First-principles data

[transition-state theory on RPBE with r²SCAN+rVV10's prefactor] a single Rh adatom on Pt(100) (remark: the same calculation in r2SCAN+rVV10 missed its lab check on barriers; functionals disagree on its spin): surface-diffusion hop rate per path, lowest-barrier direction, 25 °C = 1.4e-05 s⁻¹, surface-diffusion hop rate per path, lowest-barrier direction, 100 °C = 0.043 s⁻¹, surface-diffusion hop rate per path, lowest-barrier direction, 250 °C = 410 s⁻¹, surface-diffusion hop rate per path, lowest-barrier direction, 400 °C = 65000 s⁻¹
[transition-state theory on PBEsol with r²SCAN+rVV10's prefactor] a single In adatom on Au(111) (remark: the same calculation in r2SCAN+rVV10 missed its lab check on barriers; only a scale, as the barrier is under 3 kT): surface-diffusion hop rate per path, lowest-barrier direction, 25 °C = 7.5e+10 s⁻¹, surface-diffusion hop rate per path, lowest-barrier direction, 100 °C = 1.3e+11 s⁻¹, surface-diffusion hop rate per path, lowest-barrier direction, 250 °C = 2.3e+11 s⁻¹, surface-diffusion hop rate per path, lowest-barrier direction, 400 °C = 3.3e+11 s⁻¹